Calculated properties

* W3MoRh2 (Fmm2): r2SCAN+SOC density of states within about 0.2 eV of the Fermi level 0.901 states/eV per atom
* Cr3Ta4 (I4/mmm), at the lattice parameters of Ta4Mo3: DFT (r2SCAN) density of states within about 0.2 eV of the Fermi level 1.350 states/eV per atom
* BiZrLa (P4/nmm): rVV10 density of states within about 0.2 eV of the Fermi level 1.054 states/eV per atom
* SnGe3C2 (P3m1), +0.8% biaxial strain in the (0001) plane: DFT (PBEsol) density of states within about 0.2 eV of the Fermi level 0.130 states/eV per atom, energy relative to the unstrained cell 1.361 meV/atom, mean in-plane stress, positive in tension 1.690 GPa
* IrSrGe3 (I4mm): hybrid DFT (HSE06) density of states within about 0.2 eV of the Fermi level 0.273 states/eV per atom
* CuAuTiHf (P4mm): DFT (PBEsol) density of states within about 0.2 eV of the Fermi level 0.547 states/eV per atom, mean Fermi velocity 4.147 10⁵ m/s, shear modulus (Hill average) 68.40 GPa, Young's modulus (Hill average) 178.4 GPa, elastic constant C11 202.9 GPa, elastic constant C12 122.0 GPa
* CoMn (Pm-3m): r2SCAN+SOC density of states within about 0.2 eV of the Fermi level 0.756 states/eV per atom, largest spin moment on one atom 3.093 μB, largest orbital moment on one atom, in size 0.022 μB
* V4C2PS (P-6m2): DFT-LDA density of states within about 0.2 eV of the Fermi level 0.573 states/eV per atom
* CoFeSrSi2 (I-4m2), (001) in-plane biaxial strain of +1.5%: DFT (r2SCAN) density of states within about 0.2 eV of the Fermi level 0.534 states/eV per atom, energy relative to the unstrained cell 5.633 meV/atom, mean in-plane stress, positive in tension 3.615 GPa
* Sc2Te (P4/nmm): TM density of states within about 0.2 eV of the Fermi level 0.859 states/eV per atom
* LiAuCa (Imm2), at 4.5 gigapascals: hybrid DFT (HSE06) density of states within about 0.2 eV of the Fermi level 0.380 states/eV per atom
* ZnCuAg2 (P4mm), at the lattice parameters of Ir2CuZn: DFT-LDA (remark: doubtful: it relaxed to a cell whose proportions differ from the given one's by over 8%) density of states within about 0.2 eV of the Fermi level 0.242 states/eV per atom, mean Fermi velocity 11.86 10⁵ m/s
* InNi2PdSb (P3m1): HISS density of states within about 0.2 eV of the Fermi level 0.351 states/eV per atom
* Ti4Nb3 (R-3m): SCAN density of states within about 0.2 eV of the Fermi level 1.482 states/eV per atom
* ScVN2 (R-3m): DFT (r2SCAN) density of states within about 0.2 eV of the Fermi level 0.455 states/eV per atom, mean Fermi velocity 3.452 10⁵ m/s, Drude plasma energy (mean over directions) 4.112 eV, Drude plasma energy (in the basal plane) 4.524 eV, Drude plasma energy (along c) 3.129 eV, resistivity times mean free path, ρλ (mean over directions) 11.53 10⁻¹⁶ Ω m²
* SnMgBa (P4/nmm): optB88-vdW density of states within about 0.2 eV of the Fermi level 0.155 states/eV per atom
* In2AlSe2S2 (C2/m): mBEEF density of states within about 0.2 eV of the Fermi level 0.235 states/eV per atom
* BaSrGa4 (P6/mmm): HSE12 density of states within about 0.2 eV of the Fermi level 0.404 states/eV per atom
* Sn3Si2 (Imm2), -1% uniaxial strain along [010]: DFT (PBEsol) density of states within about 0.2 eV of the Fermi level 0.084 states/eV per atom, energy relative to the unstrained cell 0.767 meV/atom, uniaxial stress, positive in tension -0.793 GPa
* YC (R-3m): DFT (r2SCAN) density of states within about 0.2 eV of the Fermi level 0.405 states/eV per atom, mean Fermi velocity 3.356 10⁵ m/s, Drude plasma energy (along c) 1.565 eV, resistivity times mean free path, ρλ (mean over directions) 22.33 10⁻¹⁶ Ω m², resistivity times mean free path, ρλ (in the basal plane) 16.59 10⁻¹⁶ Ω m², resistivity times mean free path, ρλ (along c) 72.52 10⁻¹⁶ Ω m²
* TaPt2S2Se4 (P3m1): rev-vdW-DF2 density of states within about 0.2 eV of the Fermi level 0.272 states/eV per atom
* Zn4Cu2Ag (I4/mmm), at the lattice parameters of MgCu2Zn4: WC density of states within about 0.2 eV of the Fermi level 0.230 states/eV per atom
* TiIrRhCu (Pmmm): DFT (r2SCAN) density of states within about 0.2 eV of the Fermi level 0.848 states/eV per atom, mean Fermi velocity 2.920 10⁵ m/s, Drude plasma energy (mean over directions) 4.303 eV, resistivity times mean free path, ρλ (mean over directions) 9.133 10⁻¹⁶ Ω m²
* AlCu (Pmmm), at the lattice parameters of PtAl: hybrid DFT (HSE06) density of states within about 0.2 eV of the Fermi level 0.328 states/eV per atom